At the hybrid DFT (HSE06) level, an intermetallic SrMg$_2$Pt(11-20) slab [R3m] (film thickness 6.9 Å) shows a work function of 2.84 eV.
According to hybrid DFT (HSE06), an intermetallic Ca$_5$Pd$_2$(001) slab [C2/c] (film thickness 7.6 Å) has a work function of 2.87 eV.
At the BLYP level, an intermetallic Au$_4$Cu$_5$Zn(010) slab [C2/m] (film thickness 7.7 Å) shows a work function of 4.29 eV.
According to DFT-PBEsol, an intermetallic MgScCuZn(110) slab [F-43m] (film thickness 4.5 Å) has a work function of 3.99 eV.
At the HISS level, an intermetallic Ta$_4$W$_4$Mo$_3$(110) slab [C2/m] (film thickness 8.9 Å) shows a work function of 4.75 eV.
According to hybrid DFT (HSE06), the (010) surface of GdSi [Pnma] (7.7 Å film) has a work function of 3.24 eV.
According to hybrid DFT (HSE06), a (110)-cut slab of zirconium tantalum carbide ZrTaC (ca. 9 Å thick, in the ordered crystal's own setting, outermost C sites occupied by Si) has a work function of 3.79 eV.
According to DFT (LDA), a CaYSeS(11-20) slab [R3m] (film thickness 7.9 Å) has a work function of 2.92 eV.
According to DFT-PBEsol, the (11-20) surface of NbInS2 [P-6m2] (4.9 Å film) has a work function of 4.17 eV.
According to DFT-PBEsol, a (11-20)-cut slab of ruthenium monoboride (approximately 7 Å thick, with Fe on the outermost Ru sites) has a work function of 4.24 eV.
At the DFT-PBEsol level, a CuO$_2$Br(11-20) slab [R-3m] (film thickness 6.3 Å) shows a work function of 5.74 eV.
According to r2SCAN+D3(BJ)+SOC, a (010)-oriented surface of tin bismuth selenide SnBiSe$_3$ [P2$_1$/m] (film thickness 6.0 Å) has a work function of 5.02 eV.
According to DFT (LDA), a (001)-cut slab of barium copper selenide BaCuSe$_2$ (ca. 9 Å thick, in the ordered crystal's own setting, outermost Se sites occupied by Te) has a work function of 5.44 eV.
According to DFT-PBEsol, an intermetallic Ba$_3$Al$_4$(100) slab [Immm] (film thickness 11.4 Å) has a work function of 2.72 eV.
At the DFT-PBEsol level, an intermetallic Nb$_2$W(001) slab [I4/mmm] (film thickness 4.9 Å) shows a work function of 3.66 eV.
According to hybrid DFT (HSE06), an intermetallic Fe$_5$Ni$_7$(100) slab [C2/m] (film thickness 5.3 Å) has a work function of 4.45 eV.
According to DFT (r2SCAN), a (111)-oriented surface of palladium silver boride Pd$_6$Ag$_2$B [Fm-3m] (film thickness 13.9 Å) has a work function of 4.84 eV.
According to hybrid DFT (HSE06), an intermetallic Ti$_2$VSn(110) slab [P4/mmm] (film thickness 9.3 Å) has a work function of 4.60 eV.
At the hybrid DFT (HSE06) level, the (100) surface of BaPdInSn2 [I4mm] (4.8 Å film) shows a work function of 3.59 eV.
According to hybrid DFT (HSE06), a (11-20)-oriented surface of yttrium copper arsenide Y$_2$CuAs$_2$ [P6$_3$/mmc] (film thickness 6.1 Å) has a work function of 3.36 eV.
According to DFT-PBEsol, a (101)-cut slab of intermetallic LaPd$_4$In$_2$ (ca. 9 Å thick, in the ordered crystal's own setting, outermost In sites occupied by Sn) has a work function of 4.52 eV.
According to HSE06+D3(BJ), a freestanding sheet of iron rhodium selenide FeRhSe$_2$ [P-4m2] (2L) has a work function of 4.18 eV.
According to WC, a (100)-oriented surface of lanthanum nickel silver silicide LaNiAgSi$_2$ [P4/nmm] (film thickness 6.3 Å) has a work function of 3.66 eV.
At the HSE12 level, an intermetallic TiNb(110) slab [P4/mmm] (film thickness 9.7 Å) shows a work function of 4.90 eV.
According to DFT (r2SCAN), an intermetallic Ti$_2$NiAl(100) slab [I4/mmm] (film thickness 6.2 Å) has a work function of 4.17 eV.
According to DFT (r2SCAN), an intermetallic RhAl$_8$(100) slab [I4/mmm] (film thickness 4.2 Å) has a work function of 4.30 eV.
At the BEEF-vdW level, a (110)-oriented surface of lanthanum oxide La$_2$O [P4/mmm] (film thickness 10.2 Å) shows a work function of 2.78 eV.
At the r2SCAN+D3(BJ)-ATM level, an ultrathin sheet of WMo2ReSe8 (tungsten molybdenum rhenium selenide) [Pm] (3-layer slab) shows a work function of 3.92 eV.
According to DFT (LDA), a (010)-oriented surface of yttrium silver silicide Y$_3$Ag$_2$Si$_4$ [C2/m] (film thickness 6.3 Å) has a work function of 4.16 eV.
According to r2SCAN+D3(BJ)-ATM, an intermetallic RhPd$_5$(110) slab [P4/mmm] (film thickness 3.9 Å) has a work function of 5.06 eV.
According to DFT (r2SCAN), an Y$_3$Te$_2$S$_2$(001) slab [C2/m] (film thickness 14.4 Å) has a work function of 4.09 eV.
According to HSE12+SOC, an intermetallic MoIr$_5$(010) slab [C2/m] (film thickness 7.7 Å) has a work function of 5.28 eV.